First-principles data

When the (112) surface of tetragonal ordered MgSe0.5S0.5 [P-4m2, #115] is calculated with r²SCAN, the semilocal IP is 6.59 eV and the electron affinity at the semilocal level is 3.12 eV.